With r2SCAN on HSE06 geometries, we obtain for Mo on In's site next to N on O's site in bixbyite In2O3 (space group Ia-3) (charge +1, spin 1/2, on the In site with 6 O at a mean 2.19 Å, about C1 symmetry, nucleus: In with 5 O at 2.16 to 2.19 Å and 1 N at 2.40 Å, 3.31 Å from the atom with the most spin) a quadrupole coupling eQVzz/h of ¹¹⁵In of 169 MHz and a net spin on the atom (in its Voronoi cell) of 0.001 electrons.